{"formula": "AlPdPtPr", "sg": "#186", "xc": "PET-OMat-S (machine-learned potential)", "ΔHf [eV per atom]": -1.00}
{"formula": "SnPt2SeS2", "sg": "C2/m", "xc": "HSE06", "remark": "doubtful: it includes the strain energy of another functional's geometry", "ΔHf [eV per atom]": -0.49}
{"formula": "Au3Ba2", "sg": "#166", "xc": "HSE06", "remark": "doubtful: it includes the strain energy of another functional's geometry", "ΔHf [eV per atom]": -0.70}
{"formula": "Bi2PbSn2", "sg": "#139", "xc": "HSE06", "ΔHf [eV per atom]": 0.16}